Computed values

| Formula | Space group | Case | Theory | Linear thermal expansion at 300 K in dynamics under a potential corrected by DFT [10⁻⁶/K] |
|---|---|---|---|---|
| BeHPO4·5H2O | P1 | temperature: 800 | PET-MAD corrected by r²SCAN+rVV10, by classical dynamics at 300 K | 51.5 |
| AlPO4 | C2 | temperature: 1200 | PET-MAD corrected by r²SCAN, by classical dynamics at 300 K | -4.0 |
| LiGaSi2O6 | C2 | temperature: 1200 | PET-MAD corrected by r²SCAN, by classical dynamics at 300 K | 0.9 |
| magnesium metavanadate | I4/mmm | temperature: 800 | PET-OMAD corrected by PBEsol, by classical dynamics at 300 K | -19.0 |
| zircon-type holmium orthovanadate | - | - | PET-OMat corrected by r²SCAN, by classical dynamics at 300 K | 6.1 |
| LiInSi2O6 | C2/c | - | PET-MAD corrected by r²SCAN, by classical dynamics at 300 K | 8.2 |
| Sr2LaTa3O11 | Immm | - | PET-MAD corrected by r²SCAN, by classical dynamics at 300 K | 9.5 |
| RbPaO3 | Pm-3m | temperature: 1200 | PET-MAD corrected by r²SCAN, by classical dynamics at 300 K | 6.2 |
| TbCuO2 | R-3m | temperature: 1200 | PET-OMat corrected by r²SCAN, by classical dynamics at 300 K | 4.1 |
| boron oxide | Pc | temperature: 1200 | PET-MAD corrected by r²SCAN, by classical dynamics at 300 K | 13.3 |